First-principles data

orthorhombic Ta3Ge4Si2(001) (space group C222), 20.0 Å slab | DFT (PBE) | work function: 4.17 eV
CuAl2-type AgIn2(101), 6.7 Å slab | WC | work function: 3.91 eV
Fe (space group Fm-3m), (111) surface, 13.8 Å film | DFT (PBE) (remark: doubtful) | work function: 5.16 eV [expt.: Fe (bcc, Im-3m): work function = 4.81 eV (single crystal, (111) face, photoemission)]
HfTiN (space group Pmn21), (100) surface, 7.9 Å film | DFT (PBE) | work function: 3.26 eV
orthorhombic ZrTiN(010) (space group Cmmm), 7.7 Å slab | DFT-LDA | work function: 3.63 eV
MnP-type palladium monosilicide(001) (space group Pnma), 9.1 Å slab | DFT (PBEsol) | work function: 4.74 eV
Ir (iridium), (001) facet, 21.1 Å slab | DFT (PBEsol) | work function: 5.67 eV [expt.: work function = 5.67 eV (fcc, single crystal, (001) face)]
Ti3SnS8, niobium dopant on a titanium site in a sheet, on 1 of 9 sublattice sites | r2SCAN meta-GGA | work function: 5.82 eV
RhCo (space group P-6m2), (11-20) surface, 3.9 Å film | DFT (PBEsol) | work function: 4.56 eV
O3-NaCoO2 (space group R-3m), (11-20) surface, 8.7 Å film | DFT (PBEsol) | work function: 3.32 eV
monoclinic OsRuAl4(110) (space group C2/m), 8.8 Å slab | DFT (PBE) | work function: 4.36 eV
TaSe2 (tantalum diselenide), two-dimensional crystal | DFT (PBE) | work function: 5.38 eV